{"formula": "lithium manganese(III) oxide", "sg": "P2/c", "case": "Sn dopant on a Mn site, 1 in 8", "xc": "revPBE", "remark": "doubtful: the moment doesn't fit the electron count, so bands are partly filled on this k-mesh", "total spin magnetic moment of the cell [μ_B]": 3.536, "largest local spin magnetic moment μ_spin [μ_B]": 3.677}